Simulation summary

formula; space group; case; method; remark; result
IrRh intermetallic; #166; neutral Rh vacancy defect (Vac_{Rh}), 32-atom simulation cell; r²SCAN+D3(BJ)-ATM; -; density of states within about 0.4 eV of the Fermi energy 1.116 states/eV per atom
Sc3O; P6322; -; LDA; -; density of states within about 0.4 eV of the Fermi energy 1.280 states/eV per atom
TiSi3O8; #143; N-on-O substitution (N_{O}) (site 3 of 4), 1 out of 24; r2SCAN; -; substitutional energy 5.70 eV
MgTiO3; P-1; neutral O vacancy (next to 2 Mg and 2 Ti), 30-atom cell, from the pure elements; r2SCAN; -; formation energy 6.35 eV
IrRhNi2Al4 intermetallic; #166; (11-20) surface plane, 10.4 Å slab; HSE06; -; density of states within about 0.2 eV of the Fermi energy 0.278 states/eV per atom
TaNi2Au intermetallic; #69; -; r2SCAN; -; "unit-cell edge length a 5.573 Å; b 5.584 Å; c-axis length 7.054 Å; theoretical density 14.99 g/cm³; mean nearest-neighbor separation 2.646 Å; avg. distance from Ni to its 12 NNs 2.694 Å"
Zr2IrZn; P21/m; (100) surface, 10.1 Å film; LDA; doubtful: it includes the strain energy of another functional's geometry; E_surf 2.01 J/m2
Zn2Ta4SO11; #6; -; HSE06; -; "calculated largest energy gap near the Fermi level 3.538 eV; calculated energy gap between occupied and unoccupied states 3.538 eV"
Ag4MnCoAl2S8; C2; -; MACE-MPA-0 (machine-learned potential); -; ΔHf -0.48 eV atom⁻¹
MgZn2S3; Cmc21; (100) surface, 17.4 Å film; PBEsol; -; E_surf 0.48 J/m2
In4SbTe3(100) slab; #139; 15.3 Å slab; PBEsol; -; work function Φ 4.29 eV
RuRh5Pd2; I4/mmm; neutral Rh vacancy (next to 8 Rh and 4 Ru), 32-atom cell; HSE06; -; density of states within about 0.4 eV of the Fermi energy 1.019 states/eV per atom